Simulation summary

compound	symmetry	system	theory	result
CGeSi2	P3m1	-3.6% uniaxial strain along [0001], other dimensions held	DFT-r2SCAN	mean density of states in a window of roughly ±0.2 eV centred on E_F 0.166 states/eV per atom; average Fermi velocity 4.396 10⁵ m/s; E_strained − E_unstrained 21.53 meV/atom; uniaxial normal stress (compression negative) -13.03 GPa
SrMn2Sb2O8	R-3	-	DFT-r2SCAN	theoretical band gap on the k-point mesh, which may exceed the true gap (0 if below 0.1 eV) 0.57 eV
HfNiSi	F-43m	+1.5% biaxial strain in the (001) plane	DFT-PBE	hole effective mass m_h* harmonically averaged over directions 0.562 m_0; E_strained − E_unstrained 6.047 meV/atom; half-trace of the in-plane stress tensor (compression negative) 4.120 GPa
GaAlAsSb	P3m1	+2% biaxial strain in the (0001) plane, other dimensions held	PBE+D3(BJ)	E_strained − E_unstrained 9.056 meV/atom; half-trace of the in-plane stress tensor (compression negative) 2.770 GPa